First-principles data

transition-state theory on HSE06-D3(BJ)//r2SCAN+rVV10 predicts that the reaction Ru(PhEt)(Et-chd) → Ru(PhEt)* + Et-chd (with further changes of bonds; Ru(PhEt)(Et-chd) = (1-ethyl-1,4-cyclohexadiene)(ethylbenzene)ruthenium) on hydroxylated α-cristobalite SiO₂(101) (4.9 single silanols/nm²) (1.63 nm² cell, gas at 10 Pa) (remark: r2SCAN+rVV10 missed its lab check on sticking probabilities; a lower path may exist; other bonds change too; the saddle covers only part of the step; the saddle may be that of another motion; with estimated vibrations) has a log10 of the net turnover frequency in s⁻¹ at 150 °C, neglecting competing reactions of -14.4, a log10 of the net turnover frequency in s⁻¹ at 250 °C, neglecting competing reactions of -12.1, a log10 of the net turnover frequency in s⁻¹ at 350 °C, neglecting competing reactions of -10.4 and a log10 of the net turnover frequency in s⁻¹ at 450 °C, neglecting competing reactions of -9.3.
transition-state theory on HSE06-D3(BJ)//r2SCAN+rVV10 predicts that the reaction O-[C3H9Si]* + HfCl4 → O-HfCl3* + [C3H9Si]Cl at a full inhibitor layer of (dimethylamino)trimethylsilane (bound by SiMe3(NMe2) + H* → SiC3H9* + C2H7N; 3.1 per nm²) on hydroxylated monoclinic HfO₂(1̄11) slab with a terminal OH density of 2.3 nm⁻² and a bridging OH density of 2.3 nm⁻² (1.31 nm² cell, gas at 10 Pa) (remark: not checked against measurements; a higher saddle may lie on the way; with estimated vibrations) has an Arrhenius activation energy of the reaction from the adsorbed state at 250 °C of 2.28 eV, a base-10 logarithm of the unimolecular rate constant from the adsorbed state in s⁻¹ at 250 °C of -10.8 and a log10 of the reaction probability at 250 °C of -24.0.
r2SCAN+rVV10 gives the reaction NiCp2 → C10H9Ni* + H* (by C-H scission, with the H going to the surface's N; NiCp2 = bis(cyclopentadienyl)nickel) on bare TiN(100) (1.16 nm² cell) a length of the H-N bond created by the reaction, measured in the product of 1.04 Å.
rev-vdW-DF2//r2SCAN+rVV10 gives the reaction Hf(NMe2)4 → C8H23HfN4* + H* (by C-H scission; Hf(NMe2)4 = tetrakis(dimethylamido)hafnium) at a full inhibitor layer of 1,3-diisopropylimidazol-2-ylidene (bound by IiPr → C9H15N2* + ½ H2; 1.9 per nm²), less one molecule per cell, on bare Ru(0001) surface (1.57 nm² cell) (remark: not checked against measurements) an adsorbed-product state energy with respect to the isolated reactants of -1.55 eV.